compound; space group; functional; result
cubic Al1 Li1 Ni1 Zr1; #216; r²SCAN; "NN Li–Al separation 2.65 Å; NN Li–Zr separation 2.65 Å; NN Zr–Ni separation 2.65 Å"
hexagonal Cu2 Mg3 Pt1 Y3; #189; r²SCAN; "NN Mg–Pt separation 2.73 Å; NN Mg–Cu separation 2.84 Å; NN Y–Pt separation 3.00 Å"
orthorhombic Pt5 Si2 Y1; #71; r²SCAN; "NN Pt–Si separation 2.32 Å; NN Y–Si separation 3.13 Å"
monoclinic Se4 Te1 Ti1; #10; r2SCAN+rVV10; "NN Ti–Se separation 2.57 Å; NN Te–Se separation 2.75 Å"
monoclinic Au2 Sn2 Zn1; #11; r²SCAN; "smallest zinc–zinc separation d_min 2.61 Å; NN Au–Zn separation 2.64 Å; NN Au–Sn separation 2.81 Å"
orthorhombic Co1 Ni14 Pt1; #38; r²SCAN; "smallest nickel–nickel separation d_min 2.44 Å; NN Co–Ni separation 2.48 Å; NN Co–Pt separation 2.49 Å"
tetragonal La1 Ru1 Sb2; #129; r2SCAN+rVV10; "NN Ru–Sb separation 2.61 Å; smallest antimony–antimony separation d_min 3.13 Å; NN La–Sb separation 3.34 Å"
monoclinic C10H12N2; #14; r2SCAN+rVV10; "NN H–N separation 1.01 Å; NN C–H separation 1.08 Å; NN C–N separation 1.36 Å"
hexagonal B3 Fe7 Y2; #191; r²SCAN; "NN Fe–B separation 2.11 Å; smallest iron–iron separation d_min 2.51 Å; NN Y–Fe separation 2.93 Å"
orthorhombic B1 Co2; #62; r²SCAN; NN Co–B separation 2.03 Å
Sr4Te3; R-3m; r2SCAN+rVV10; NN Sr–Te separation 3.31 Å
trigonal Ag2 Al4 Au9; #164; r²SCAN; "NN Au–Al separation 2.58 Å; smallest gold–gold separation d_min 2.82 Å; NN Ag–Au separation 2.88 Å"
cubic As6 Ca4 Rh7; #229; r²SCAN; "NN Rh–As separation 2.55 Å; NN Ca–Rh separation 2.95 Å"
monoclinic Ag1 O2 Pt1; #10; r²SCAN; "NN Pt–O separation 2.02 Å; NN Ag–O separation 2.14 Å"
tetragonal Sb1 Sn1 Te2; #123; r2SCAN+rVV10; "NN Sb–Te separation 3.15 Å; NN Sn–Te separation 3.15 Å"
monoclinic Br4 Li1 Mg1 Tl1; #11; r2SCAN+rVV10; "NN Mg–Br separation 2.48 Å; NN Li–Br separation 2.52 Å; NN Tl–Br separation 3.31 Å"
monoclinic Co1 Rh1 Se4 Ti1; #8; r²SCAN; "NN Co–Se separation 2.43 Å; NN Ti–Se separation 2.46 Å; NN Rh–Se separation 2.50 Å"
rhombohedral Br6 Hg2 Na1 Rb1; #148; r2SCAN+rVV10; "NN Hg–Br separation 2.81 Å; NN Na–Br separation 2.91 Å; NN Rb–Br separation 3.42 Å"
tetragonal Pd6 Pt1 Sc1; #123; r²SCAN; "smallest palladium–palladium separation d_min 2.75 Å; NN Pd–Pt separation 2.76 Å; NN Sc–Pd separation 2.76 Å"
Ba4Zn6F19; I23; r²SCAN; "NN Zn–F separation 2.04 Å; NN Ba–F separation 2.72 Å"
monoclinic C4H7NO4; #4; r2SCAN+rVV10; "NN H–N separation 1.04 Å; NN H–O separation 1.04 Å; NN C–H separation 1.09 Å; NN C–O separation 1.23 Å"
orthorhombic Cu2 Sc1 Si1; #63; r²SCAN; "NN Cu–Si separation 2.41 Å; NN Sc–Si separation 2.72 Å"
La2Mg4RhAg; Amm2; r²SCAN; "NN La–Rh separation 2.59 Å; NN Mg–Rh separation 2.78 Å; NN Mg–Ag separation 2.83 Å; NN La–Ag separation 3.00 Å"
monoclinic Cl3 K1 Tc1; #15; r2SCAN+rVV10; "smallest technetium–technetium separation d_min 2.04 Å; NN Tc–Cl separation 2.40 Å; NN K–Cl separation 3.06 Å"
tetragonal Au5 Bi4 Pd1; #79; r²SCAN; "smallest gold–gold separation d_min 2.78 Å; NN Pd–Au separation 2.82 Å; NN Au–Bi separation 2.90 Å"
orthorhombic F1 O1 Sm1; #62; r²SCAN; "NN Sm–O separation 2.30 Å; NN Sm–F separation 2.39 Å"
rhombohedral Gd1 O2 Y1; #166; r²SCAN; "NN Gd–O separation 2.23 Å; NN Y–O separation 2.32 Å"
orthorhombic Cr1 V14 W1; #65; r²SCAN; "NN V–Cr separation 2.54 Å; smallest vanadium–vanadium separation d_min 2.56 Å; NN V–W separation 2.58 Å"
monoclinic Ca4 Ga2 Sn5; #10; r²SCAN; "smallest gallium–gallium separation d_min 2.68 Å; NN Ga–Sn separation 2.91 Å; smallest tin–tin separation d_min 3.14 Å; NN Ca–Ga separation 3.19 Å"
tetragonal Co1 Mn4 Ti5; #123; r²SCAN; "NN Ti–Mn separation 2.57 Å; NN Ti–Co separation 2.60 Å"
TlCuSn2S4; Cmcm; r²SCAN; "NN Cu–S separation 2.29 Å; NN Sn–S separation 2.69 Å; NN Tl–S separation 3.16 Å"
Rb2YGaCl6; R-3; r2SCAN+rVV10; "NN Y–Cl separation 2.63 Å; NN Ga–Cl separation 2.91 Å; NN Rb–Cl separation 3.27 Å"